Computed values

## the gas-phase dissociative ionization e⁻ + InCl(NMe2)2 → InCl(NMe2)⁺ (as loosely held pieces) + NMe2 + 2 e⁻
r2SCAN-D4//ωB97X-D3(BJ) results
remark: not checked against measurements
thermochemical threshold energy at 0 K: 7.43 eV

## cleavage of the Si–Si bond in the Si cluster model Si(SiH3)F2-SiH3 by HF in water, 3 further explicit waters, etchant at 1 mol/L, associative path
ωB97M-V/SMD//B3LYP-D4 results
remark: this method missed its lab check
Gibbs energy of the reactant complex relative to the separated reactants (25 °C): 20.6 kJ/mol
Gibbs energy of the first transition state relative to the separated reactants (Si-F forms and H transfer, 25 °C): 22.6 kJ/mol
Gibbs energy of the intermediate relative to the separated reactants (adduct, 25 °C): 15.9 kJ/mol
Gibbs energy of the second transition state relative to the separated reactants (Si-Si breaks and 2 H transfers, 25 °C): 69.7 kJ/mol
Gibbs energy of the product complex relative to the separated reactants (25 °C): -98.4 kJ/mol

## SiOₓ (amorphous, x = 1.75, cell formula Si40O70), reaction Si-Si + HF → Si-F + H-Si of one molecule with one Si-Si bond, at one 2.35 Å bond picked for a low product, with the attacked Si bonded to 3 O and 1 Si, and the leaving Si to 3 O and 1 Si at angles of 106°, 111° and 113° to the bond
r2SCAN on r2SCAN+rVV10 geometries results
remark: the same calculation in r2SCAN+rVV10 missed its lab check on reaction energies; the glass is a bond-switching model
reaction energy (from the free gas and the empty glass, negative if favourable): -1.85 eV

## amorphous InGaZnO4 (cooled at 3 K/ps), Zn atom (bonded to 4 O and 1 H; to 4 O without the defect; 1.87 Å from the defect) at interstitial H (charge -1; as H on metal; nearest metals Zn at 1.7 Å, Zn at 1.9 Å, In at 2.2 Å, Ga at 2.7 Å and Ga at 3.1 Å)
HSE06 on r2SCAN geometries results
remark: such values missed their lab check; a learned potential made the glass; usually not the lowest form at this charge; includes a lasting rearrangement of the glass
quadrupole coupling C_Q of ⁶⁷Zn: -12.5 MHz

## the reaction WF6* + Si* → WF5* + SiF* on W(110)
optB88-vdW//rev-vdW-DF2 results
remark: the same calculation in rev-vdW-DF2 missed its lab check; an adsorbed state has a lower form, perhaps behind a barrier
activation barrier from the separately adsorbed reactants: 0.71 eV

## aqueous conversion of [Ti(C2O4)(OH)2(H2O)2] (distorted octahedral, singlet, ligand bound by 2 carboxyl O) to [Ti(C2O4)(OH)2(H2O)] (trigonal bipyramidal, singlet, ligand bound by 2 carboxyl O), balanced by liquid water; ligand, in any protonation state: oxalate
LC-ωPBE-D3(BJ)/SMD//B3LYP-D4 with no outer waters results
remark: not checked against measurements
standard Gibbs energy change at 25 °C: 12.5 kJ/mol

## [Fe(H3SiO4)2(H2O)4]⁺(aq), octahedral, sextet, ligand bound by 2 O, protonated at O ×6; ligand, in any protonation state: silicate
ωB97M-V/SMD//B3LYP-D4 with no outer waters results
intrinsic atomic orbital charge on Fe: 1.92 e
mean intrinsic atomic orbital charge per H3SiO4 ligand: -0.61 e
mean intrinsic atomic orbital charge per water ligand: 0.08 e
intrinsic atomic orbital charge on the most positive H: 0.442 e
spin population on Fe: 4.31

## HfO2 in the amorphous state, reaction Hf-O + H2O → Hf-OH + H-O of one molecule with one Hf-O bond, lowest found in a search over such bonds
PBE0-D3(BJ) on r2SCAN+rVV10 geometries results
remark: the same calculation in r2SCAN+rVV10 missed its lab check on reaction energies; a learned potential made the glass; the search is unsure in glasses with a metal; the attacked bond doesn't fully break
reaction energy (from the free gas and the empty glass, negative if favourable): -1.35 eV

## SiH2Cl* → SiHCl* + H* on the Si-terminated tetragonal WSi2(112) surface
RPBE//rev-vdW-DF2 results
activation barrier from the adsorbed reactant: 0.59 eV

## single gas-phase pair of neutral Zn and Kr atoms, lowest electronic state found, head-on collision, by centre-of-mass energy
scalar-relativistic ωB97M-V results
remark: not checked against measurements
distance of closest approach (at 1 eV): 2.430 Å
distance of closest approach (at 3 eV): 2.030 Å
distance of closest approach (at 10 eV): 1.645 Å
distance of closest approach (at 30 eV): 1.343 Å
distance of closest approach (at 100 eV): 1.042 Å
distance of closest approach (at 300 eV): 0.811 Å

## amorphous SiO2 with 4.1×10¹⁴ OH/cm², inhibitor layer of 1,3-dimethylimidazol-2-ylidene (bound by IMe + H* → C5H9N2*), 1.45 nm² cell
r2SCAN+rVV10 results
remark: this method missed its lab check on layers' densities and losses; one more molecule would fit; one patch of a glass that a learned potential made; the slab has a lower form
saturation coverage (until sites run out or further molecules gain over 0.6 eV less than the first): 0.7 molecules per nm²

## amorphous In-Ga-Zn-O (In:Ga:Zn = 2:1:3), O atom (bonded to 1 In and 3 Zn at 2.00 to 2.14 Å), defect-free, quenched sample 2
r²SCAN results
remark: such values missed their lab check; a learned potential made the glass; the sign means little, as η is near 1
quadrupole coupling C_Q of ¹⁷O: -1.80 MHz
field-gradient asymmetry η: 0.96